Calculated properties

* initially bare Ge(100), with buckled dimers (p(2×2)), after adsorbing 9.4 Cl per nm², 1.28 nm² cell: r2SCAN+rVV10 (remark: a rebuilt layer, which a real surface needn't reach) average Bader charge on added Cl atoms coordinated to 1 Ge -0.52 e, mean bonded Cl-Ge interatomic distance, added Cl attached to 1 Ge 2.153 Å
* hydroxyl-covered (0001) face of alpha-Al2O3 with 15.3 bridged OH groups/nm², band of the O-H stretch of hydrogen-bonded OH bonded to two Al (the higher in wavenumber of 2 such; one mode per cell) at the reacting site before the step O-SiMe3* + AlMe3 → O-AlMe2* + SiMe4 (earlier: SiMe3(NMe2) binds at O-H and loses NMe2 as HNMe2), slab model with a cell area of 1.4 nm²: PBEsol bond length averaged over the stretching bonds 0.971 Å
* thermal ALD of HfSi on Si-terminated HfSi(210) (axes b < c < a) from Hf(CH3O)(MeCp)2(CH3), then Si2H6, doses: 10 Pa for 2 s then 100 Pa for 10 s, with 5 s purges: a mean-field microkinetic model on rev-vdW-DF2 (worse than guessing on published processes) (remark: this model missed its lab check; the model has no sink for the precursor's carbon, so any that stays limits growth; no growth of HfSi, with solid C favoured; that may be false, as this functional puts deposition too far uphill) net Hf deposition per ALD cycle at 100 °C 0.00 atoms/nm², net Si deposition per ALD cycle at 100 °C 0.00 atoms/nm²
* a 4-atom Sb cluster on TiN(111), with a full layer of O in the places of the next N, lowest form found, unreacted with the surface: RPBE (remark: the same calculation in r2SCAN+rVV10 missed its lab check; an idealized termination) binding energy per atom relative to isolated adatoms (positive = bound) 1.91 eV, binding energy of one atom to the rest of the adsorbed cluster, relative to an isolated adatom (positive if bound) 2.88 eV, cohesive energy per atom of the adsorbed cluster, including its bonding to the surface, vs. free atoms (positive = bound) 2.13 eV, splitting energy into 2-atom + 2-atom adsorbed clusters 3.55 eV
* otherwise H-terminated 4H-SiC(11-20), reaction SiCl3CH3(g) → SiCl2CH3* + Cl* (dissociative adsorption; SiCl2CH3 goes to the C atom and Cl to the Si atom) at two bonded surface atoms (bare Si and bare C), computational cell spanning 1.07 nm^2: HSE06-D3(BJ)//r2SCAN+rVV10 with a ωB97M-V cluster correction (remark: not checked against measurements) reactant adsorption energy (negative if bound) -0.77 eV, final-state energy referenced to the separated reactants -1.71 eV
* reaction MoCp2Cl2(g) + 1/2 Si2H6(g) → Mo(s) + 2 CpH(g) + SiCl2(g) + 1/2 H2(g): RPBE//rev-vdW-DF2 (remark: this method missed its lab check, putting depositions too far uphill) ΔE_elec of reaction 0.30 eV, Gibbs free energy of reaction at 200 °C and 1 bar partial pressure of each gas -1.34 eV, Gibbs free energy of reaction at 300 °C and 1 bar partial pressure of each gas -1.67 eV, Gibbs free energy of reaction at 400 °C and 1 bar partial pressure of each gas -1.99 eV
* the second intermediate in the aqueous cleavage of the Sn-O bond of Sn(OH)2F-OSn(OH)3 (a cluster model of SnO2) by H2O2 (keeping its O-O bond), 3 further explicit waters, etchant at 1 mol/L, a path on which the metal first binds the new group; at this point: with the bond whole and a new group other than water on the metal: ωB97M-V/SMD//B3LYP-D4 Wiberg bond order between the central Sn and the leaving O 0.46, intrinsic atomic orbital partial charge on the central tin atom 2.00 e, IAO-derived partial atomic charge on the O being displaced -0.85 e
* gallium(III) phosphide (space group F-43m), Li_i at the 90° P-core Shockley partial, Burgers vector 1/6⟨112⟩, line along ⟨110⟩, glide plane (111), core structure: glide set, with the double-period reconstruction, one defect per 15.4 Å of line: r²SCAN (remark: this method missed its lab check in Si; includes the potential of a charged line, which depends on the cell) defect–dislocation binding energy at midgap EF, q = -1 at the core and q = +1 in the bulk, positive for attraction 0.48 eV, Eb to the dislocation (q = +1, Eb > 0 attractive) -0.05 eV
* bare Ni(111), ordered monolayer of the phosphonic acid C10H6F17O3P (R-PO(OH)2 → RPO3H* + ½ H2, R = 1H,1H,2H,2H-perfluorodecyl), 2.4 molecules per nm², 1 per cell: r2SCAN+rVV10 on rev-vdW-DF2 geometries (remark: not checked against measurements; uncertain by about 0.2 μB) change in the ferromagnetic slab's spin magnetic moment on monolayer formation -0.2 μB per molecule
* CoSi2 (space group Fm-3m), cleavage through a sheet of Mn on Co sites in the (111) plane, fluorite-type structure, 2.05 Mn per nm² or 1 per 4 primitive cells of the plane, neutral cell, cut between atomic planes 1.53 Å apart, with Si outermost on both sides, with Mn on the relaxed surface after cleaving: r²SCAN Bader charge on Mn 0.14 e, shortest manganese-silicon distance 2.373 Å, height h_Mn above the highest host surface atom -0.34 Å, Mn magnetic moment 2.79 μ_B
* the reaction Sc(N(CH3)2)3(g) + SiH2Cl2(g) → ScSi(s) + 3 CH3NCH2(g) + 3/2 H2(g) + 2 HCl(g): rev-vdW-DF2 (remark: this method missed its lab check, putting depositions too far uphill) ΔE_elec of reaction 4.20 eV, Gibbs free energy of reaction at 200 °C and 1 bar partial pressure of each gas 0.83 eV, Gibbs free energy of reaction at 300 °C and 1 bar partial pressure of each gas 0.24 eV, Gibbs free energy of reaction at 400 °C and 1 bar partial pressure of each gas -0.36 eV
* reactant complex of the gas-phase ligand exchange PtH2(MeCp)(CH3) + AlH3 → PtH3(MeCp) + AlH2(CH3), spin multiplicity 1: PW6B95-D3(BJ)//ωB97X-D3(BJ) (remark: not checked against measurements) enthalpy change from the free reactants at 298 K -63.8 kJ mol⁻¹
* Si0.5Ge0.5(100) with OH on the Si atom and H on the Ge atom of every dimer, alternating sides along the row, band of the bend of OH bonded to Si (mixed with the Si-O stretch of OH bonded to Si; motion of the slab's own bonds; 2 modes per cell) at the reacting site after the step O-H* + SiMe3(NMe2) → O-SiMe3* + HNMe2, slab model with a cell area of 1.2 nm²: r2SCAN+rVV10 (remark: one random arrangement of the alloy; the product may have lower forms) portion of the band attributable to the stated motion 35 %
* interstitial oxygen in amorphous indium gallium oxide (In:Ga = 1:1), charge -2, as an oxide ion, with O bonded to Ga at 1.91 Å, In at 2.06 Å, In at 2.07 Å: r²SCAN (remark: a learned potential made the glass) highest harmonic vibrational frequency of the defect atoms (host fixed) 622 1/cm, AIM charge q(O) of that atom -1.30 e
* the reaction Ti(N(CH3)2)4* → Ti(CH3NCH2)(N(CH3)2)3* + H* on Si-terminated C54-TiSi2(111) precovered with 8.8 Cl per nm², 1.82 nm² cell: optB88-vdW//rev-vdW-DF2 (remark: the same calculation in rev-vdW-DF2 missed its lab check on clean surfaces' barriers; the surface itself rearranges; an adsorbed state may be short-lived; only a state on top of the layer, and a chemisorbed one may have been missed; the layer has a lower arrangement that the search missed; the layer rearranges into a higher form than its reference, and a lower one may exist; may include a further rebuilding of the surface) activation barrier relative to the adsorbed reactant 1.55 eV
* amorphous 2:1:2 indium-gallium-zinc oxide, In atom (bonded to 5 O; 3.42 Å from the defect) at an O vacancy holding one H (charge +1; as H on metal; the missing O was bonded to 1 Ga and 3 Zn; nearest metals Zn at 2.0 Å, Zn at 2.2 Å, Ga at 2.3 Å, Zn at 2.7 Å and Zn at 3.3 Å): r²SCAN (remark: such values missed their lab check, which had only other elements; a learned potential made the glass) ¹¹⁵In quadrupolar coupling constant C_Q 159 MHz, η (EFG) 0.37
* surface reaction Zr(CH3)2* → Zr(CH2)(CH3)* + H* on aluminum-terminated D023-ZrAl3(110): rev-vdW-DF2 (remark: this method missed its lab check; the barrier may be too low, as DFT didn't follow the whole path) activation barrier relative to the adsorbed reactant 0.91 eV
* interstitial O near the interface of amorphous SiO2 on amorphous InGaZnO4 (model 2), in a-InGaZnO4, 4.0 Å from interface 2, bonded to 2 In + 1 Zn for q = +1 and 2 In + 1 Zn for q = -2: HSE06 (remark: one site in one model; a metastable level; the glass itself may hold the carrier; the defect moves or rebonds away from this site; not converged with the cell's size; its depth differs with its charge; this method missed its lab check; includes rebonding) ΔQ = (Σ mi ΔR_i²)^½ between charge states 0 and -1 21.8 amu^½ Å
* ferroelectric o-phase (Pca21) Hf0.5Zr0.5O2 (001) layer between two grounded Ti-terminated TiN (111) contacts, 8 cation planes thick, ordered alloy, rock-salt TiN strained to fit the film, abrupt single-domain model, polarization counted from cubic fluorite, with La in place of all the outermost cations and 1/2 O removed for each outermost cation at its top interface, polarized toward the top interface: RPBE on r2SCAN+rVV10 geometries (remark: not checked against measurements; sensitive to spin; the reference film became distorted at an interface) change in electron barrier height at the top interface relative to the stoichiometric interface 0.55 eV
* Ru(Me-amd)2(CO)2 adsorbed on Ru(0001) precovered with 15.7 Zn per nm², 1.59 nm² cell, Me-amd: N,N'-dimethylacetamidinate: rev-vdW-DF2 (remark: this method missed its lab check on clean surfaces; the clean surface was searched harder than the layer; it binds differently on the clean surface) adsorption energy penalty vs. the clean surface (positive = weaker binding) 4.13 eV
* amorphous In-Ga-Zn oxide (In:Ga:Zn = 1:3:6), O atom (bonded to 1 In and 3 Zn; 3.27 Å from the defect) at an O vacancy with one H 4.0 Å away (charge -1; as H on metal; the missing O was bonded to 2 Ga and 2 Zn; the metals nearest to the vacant site are Ga at 1.3 Å, Zn at 1.8 Å, Zn at 2.0 Å, Zn at 3.1 Å and Ga at 3.6 Å): r²SCAN (remark: such values missed their lab check; a learned potential made the glass; metals trap two of the electrons, and in HSE06 such forms are almost never as stable as charge +1; includes a lasting rearrangement of the glass) NQCC C_Q for ¹⁷O -2.00 MHz, η (EFG) 0.80
* an O dangling bond (backed by one Si) near the interface of SiO2 on Si(001) (model 3), 5.3 Å into the amorphous SiO2 from interface 1, total charge 0, reaction: O-H + H′2 → O-H′ + HH′: r2SCAN + harmonic transition-state theory (remark: one path at one site in one model; only H's modes are counted; no tunnelling; the same calculation in HSE06 missed its lab check) deuterium kinetic isotope effect (kH/kD) on the forward rate constant at 125 °C 3.2, deuterium kinetic isotope effect (kH/kD) on the forward rate constant at 400 °C 2.6
* ordered Hf0.5Zr0.5O2 (space group Pc), N interstitial (N_i), total spin moment of 1 μB in the +2 charge state and 0 μB in the +1 charge state, with a metastable structure in the +1 charge state: HSE06 (remark: such barriers missed their lab check, and real ones can be far lower) Marcus electron-capture barrier, q = +2 0.92 eV
* second transition state in the aqueous cleavage of the Si-O bond of Si(OH)3-OGe(OH)3 (a cluster model of SiGe's oxide) by water (helped by NH3), 3 further explicit waters, etchant at 1 mol/L, associative path; at this point: Si-O breaks: ωB97M-V/SMD//B3LYP-D4 Wiberg bond order between the central Si and the leaving O 0.21, intrinsic atomic orbital partial charge on the central silicon atom 1.90 e, IAO-derived partial atomic charge on the O being displaced -1.00 e
* glassy Ga2O3, O atom (neighbours Ga at 1.84 Å (which has 4 O), Ga at 1.91 Å (4 O), Ga at 2.01 Å (3 O); 2.95 Å from the defect) at an O vacancy (charge 0; the missing O was bonded to 3 Ga; nearest metals Ga at 1.4 Å, Ga at 1.5 Å, Ga at 2.3 Å, Ga at 3.3 Å and Ga at 3.3 Å): r2SCAN with half a core hole (remark: such values missed their lab check; a learned potential made the glass) change in oxygen K-edge X-ray absorption onset energy from that of the same atom without the defect 0.74 eV, O K-edge XANES centroid shift (same atom, with defect minus without) 0.24 eV
* thermal-mode ALD W on W(110) (precursor: WBr5, co-reactant: SiH4), doses: 10 Pa for 2 s then 100 Pa for 10 s, with 5 s purges: a mean-field microkinetic model on optB88-vdW//rev-vdW-DF2 (worse than guessing on published processes) (remark: this model missed its lab check; self-limited growth, with solid WSi2 favoured) net W deposition per ALD cycle at 100 °C 3.6 atoms/nm²
* a-Ga-Zn-O (cation ratio Ga:Zn = 1:1), Ga atom (bonded to 5 O; 3.89 Å from the defect) at an O vacancy holding one H (charge -1; as H on metal; the missing O was bonded to 2 Ga and 1 Zn; nearest metals Zn at 1.7 Å, Ga at 1.9 Å, Zn at 2.5 Å, Zn at 3.0 Å and Ga at 3.1 Å): r²SCAN (remark: not checked against measurements; a learned potential made the glass; metals trap two of the electrons; includes a lasting rearrangement of the glass; without the cell's charged background, about 0.2 eV higher per unit of positive charge; with the core hole its sign may differ) ΔEB(Ga 1s, initial state) with respect to the pristine-film Ga average 0.08 eV, initial-state Ga 1s core-level binding energy shift relative to the same atom in the defect-free structure 0.18 eV
* gaseous VBr4, name: vanadium tetrabromide: G0W0@ωB97X-D3(BJ)//ωB97X-D3(BJ) (remark: not checked against measurements) EB of occupied level 7 (numbered from the HOMO, degenerate levels grouped) 12.4 eV, EB of occupied level 8 (numbered from the HOMO, degenerate levels grouped) 12.5 eV, EB of occupied level 9 (numbered from the HOMO, degenerate levels grouped) 12.5 eV, EB of occupied level 10 (numbered from the HOMO, degenerate levels grouped) 12.6 eV, EB of occupied level 11 (numbered from the HOMO, degenerate levels grouped) 13.3 eV, EB of occupied level 12 (numbered from the HOMO, degenerate levels grouped) 24.2 eV
* individual Pt atom on the (110) surface of Rh: r2SCAN+rVV10 (remark: this method missed its lab check on barriers; the slab's magnetism may be an artefact) lowest hopping diffusion barrier 0.765 eV, surface migration energy by the hopping mechanism, second easiest direction 1.597 eV, activation energy for adatom exchange with a surface atom 0.838 eV
* hexagonal lanthanum(III) oxide, N-H pair (N_O–H_i), q = +1, S = 1/2, 6-fold coordinated O site with a mean La–O distance of 2.73 Å, approximate C1 symmetry: r2SCAN on HSE06 geometries (remark: this charge is never the stable one) spin population summed over all H atoms 0.05 electrons, spin population summed over all La atoms 0.02 electrons, spin population summed over all N atoms 0.75 electrons, spin population summed over all O atoms 0.17 electrons
* amorphous 2:1:1 indium-gallium-zinc oxide, In atom (with a share of the trapped electrons; neighbours O at 2.14, 2.23, 2.23 and 2.54 Å; nearest metal Ga at 2.80 Å; 1.75 Å from the defect) at an O vacancy with one H 2.1 Å away (charge -1; as H on metal; the missing O was bonded to 2 In and 1 Ga; the metals nearest to the vacant site are Ga at 1.5 Å, In at 1.7 Å, In at 2.3 Å, Ga at 3.8 Å and In at 3.9 Å): LAK ΔSCF on r2SCAN geometries (remark: not checked against measurements; a learned potential made the glass; metals trap two of the electrons, and in HSE06 such forms are almost never as stable as charge +1; without the cell's charged background, about 0.2 eV higher per unit of positive charge) ΔEB(In 3d) with respect to the pristine-film In average -0.16 eV
* CH3CHCH2(ads) on Ti5Si3(0001) with Si/Ti termination: rev-vdW-DF2 (remark: the program warned about an electronic state) shortest adsorbate-to-substrate C–Ti bond distance 2.16 Å, shortest adsorbate-to-substrate H–Ti bond distance 2.06 Å, longest C–H bond in the adsorbed species 1.14 Å, longest carbon-carbon bond length in the adsorbate 1.51 Å